Calculated properties

NiAu5Ga4 in C2/m; r²SCAN; unscreened plasma energy of free electrons 5.35 eV; least unscreened plasma energy over polarisations 4.85 eV; lowest plasmon 10.59 eV; plasmonic quality −ε1/ε2 at 633 nm 0.60; sunlight absorbed by an opaque piece 30 %; daylight through a 10 nm film 23 %
Ni4CaSbAs2 in P4/mmm; r²SCAN; unscreened plasma energy of free electrons 4.46 eV; least unscreened plasma energy over polarisations 3.59 eV; lowest plasmon 16.54 eV; plasmonic quality −ε1/ε2 at 633 nm 0.12; sunlight absorbed by an opaque piece 45 %; daylight through a 10 nm film 38 %
Pb3NiEr5 in P63/mcm; r²SCAN; unscreened plasma energy of free electrons 2.37 eV; least unscreened plasma energy over polarisations 1.85 eV; lowest plasmon 13.07 eV; sunlight absorbed by an opaque piece 48 %; daylight through a 10 nm film 28 %; width of hyperbolic range 0.00 eV
Ga3Pd2Y2 in C2/m; r²SCAN; unscreened plasma energy of free electrons 4.04 eV; least unscreened plasma energy over polarisations 3.35 eV; lowest plasmon 13.75 eV; plasmonic quality −ε1/ε2 at 633 nm 0.41; sunlight absorbed by an opaque piece 38 %; daylight through a 10 nm film 31 %
AlWSi in Fdd2; r²SCAN; unscreened plasma energy of free electrons 3.54 eV; least unscreened plasma energy over polarisations 3.19 eV; lowest plasmon 21.10 eV; sunlight absorbed by an opaque piece 56 %; daylight through a 10 nm film 22 %; width of hyperbolic range 0.00 eV
VSb2 in I4/mcm; r²SCAN; unscreened plasma energy of free electrons 2.22 eV; least unscreened plasma energy over polarisations 1.91 eV; lowest plasmon 17.89 eV; sunlight absorbed by an opaque piece 44 %; daylight through a 10 nm film 15 %; width of hyperbolic range 0.00 eV
MgSc3C4 in Immm; r²SCAN; unscreened plasma energy of free electrons 2.97 eV; least unscreened plasma energy over polarisations 2.31 eV; lowest plasmon 12.33 eV; sunlight absorbed by an opaque piece 53 %; daylight through a 10 nm film 39 %; width of hyperbolic range 0.00 eV
Pd4LaSb in Cmmm; r²SCAN; unscreened plasma energy of free electrons 4.48 eV; least unscreened plasma energy over polarisations 3.55 eV; lowest plasmon 10.69 eV; plasmonic quality −ε1/ε2 at 633 nm 0.37; sunlight absorbed by an opaque piece 40 %; daylight through a 10 nm film 34 %
C14 Laves phase Au2K in P63/mmc; r²SCAN; unscreened plasma energy of free electrons 4.86 eV; least unscreened plasma energy over polarisations 4.79 eV; plasmonic quality −ε1/ε2 at 633 nm 0.02; sunlight absorbed by an opaque piece 47 %; daylight through a 10 nm film 42 %; width of hyperbolic range 0.00 eV
ordered ScMg0.5Zn1.5 in P-3m1; r²SCAN; unscreened plasma energy of free electrons 4.77 eV; least unscreened plasma energy over polarisations 4.61 eV; lowest plasmon 13.59 eV; sunlight absorbed by an opaque piece 43 %; daylight through a 10 nm film 31 %; width of hyperbolic range 0.00 eV
Ga7Pd4Ca3 in C2/m; r²SCAN; unscreened plasma energy of free electrons 4.02 eV; least unscreened plasma energy over polarisations 3.08 eV; lowest plasmon 13.08 eV; plasmonic quality −ε1/ε2 at 633 nm 0.58; sunlight absorbed by an opaque piece 31 %; daylight through a 10 nm film 24 %
RhZrSi in P21/m; r²SCAN; unscreened plasma energy of free electrons 2.77 eV; least unscreened plasma energy over polarisations 1.56 eV; lowest plasmon 19.36 eV; sunlight absorbed by an opaque piece 47 %; daylight through a 10 nm film 20 %; width of hyperbolic range 0.00 eV
Zr3Hf2Sc2 in C2/m; r²SCAN; unscreened plasma energy of free electrons 3.17 eV; least unscreened plasma energy over polarisations 2.55 eV; lowest plasmon 7.33 eV; sunlight absorbed by an opaque piece 41 %; daylight through a 10 nm film 22 %; width of hyperbolic range 0.00 eV
Au2Mg2Sr in P4/mmm; r²SCAN; unscreened plasma energy of free electrons 6.22 eV; least unscreened plasma energy over polarisations 5.80 eV; lowest plasmon 8.09 eV; plasmonic quality −ε1/ε2 at 633 nm 2.1; sunlight absorbed by an opaque piece 19 %; daylight through a 10 nm film 42 %
Ca4IrGa3 in Pmm2; r²SCAN; unscreened plasma energy of free electrons 3.43 eV; least unscreened plasma energy over polarisations 2.24 eV; lowest plasmon 11.30 eV; plasmonic quality −ε1/ε2 at 633 nm 0.16; sunlight absorbed by an opaque piece 44 %; daylight through a 10 nm film 35 %
AlZnY in P-6m2; r²SCAN; unscreened plasma energy of free electrons 4.94 eV; least unscreened plasma energy over polarisations 4.64 eV; lowest plasmon 13.76 eV; interband onset 0.34 eV; plasmonic quality −ε1/ε2 at 633 nm 0.26; sunlight absorbed by an opaque piece 45 %
RbLuCuTe3 in Cmcm; r2SCAN+rVV10; unscreened plasma energy of free electrons 2.12 eV; least unscreened plasma energy over polarisations 0.58 eV; lowest plasmon 12.95 eV; sunlight absorbed by an opaque piece 71 %; daylight through a 10 nm film 84 %; width of hyperbolic range 0.61 eV
VCoNiRh in Pmmm; r²SCAN; unscreened plasma energy of free electrons 4.02 eV; least unscreened plasma energy over polarisations 3.91 eV; lowest plasmon 10.86 eV; plasmonic quality −ε1/ε2 at 633 nm 0.08; sunlight absorbed by an opaque piece 32 %; daylight through a 10 nm film 8 %
Ag2Mg in Cmcm; r²SCAN; unscreened plasma energy of free electrons 7.99 eV; least unscreened plasma energy over polarisations 7.58 eV; lowest plasmon 7.57 eV; plasmonic quality −ε1/ε2 at 633 nm 3.1; sunlight absorbed by an opaque piece 14 %; daylight through a 10 nm film 45 %
Ga2Hf2Mg in P4/mbm; r²SCAN; unscreened plasma energy of free electrons 2.41 eV; lowest plasmon 14.93 eV; plasmonic quality −ε1/ε2 at 633 nm 0.02; sunlight absorbed by an opaque piece 44 %; daylight through a 10 nm film 23 %; width of hyperbolic range 0.00 eV
PbCuHo in P63mc; r²SCAN; unscreened plasma energy of free electrons 2.09 eV; least unscreened plasma energy over polarisations 1.41 eV; lowest plasmon 13.41 eV; sunlight absorbed by an opaque piece 49 %; daylight through a 10 nm film 16 %; width of hyperbolic range 0.00 eV
PdErSi in Pmmn; r²SCAN; unscreened plasma energy of free electrons 3.27 eV; least unscreened plasma energy over polarisations 2.68 eV; lowest plasmon 15.88 eV; sunlight absorbed by an opaque piece 50 %; daylight through a 10 nm film 28 %; width of hyperbolic range 0.00 eV
Ni4NdSi in Cmmm; r²SCAN; unscreened plasma energy of free electrons 4.24 eV; least unscreened plasma energy over polarisations 3.66 eV; lowest plasmon 15.96 eV; plasmonic quality −ε1/ε2 at 633 nm 0.46; sunlight absorbed by an opaque piece 35 %; daylight through a 10 nm film 27 %
ZnIrCaGe2 in I-4m2; r²SCAN; unscreened plasma energy of free electrons 4.31 eV; least unscreened plasma energy over polarisations 3.83 eV; lowest plasmon 15.47 eV; sunlight absorbed by an opaque piece 45 %; daylight through a 10 nm film 35 %; width of hyperbolic range 0.00 eV